Calculated properties

HSE06 on r2SCAN geometries predicts that an O atom (bonded to 1 In and 2 Ga; 2.60 Å from the defect) at interstitial H (charge -1; as H on metal; nearest metals In at 1.8 Å, In at 2.1 Å, In at 3.1 Å, Ga at 3.3 Å and Ga at 3.3 Å) in amorphous oxide of In and Ga in the atomic ratio 1:1 (remark: such values missed their lab check; a learned potential made the glass; usually not the lowest form at this charge; includes a lasting rearrangement of the glass) has a ¹⁷O quadrupolar coupling constant C_Q of 5.51 MHz.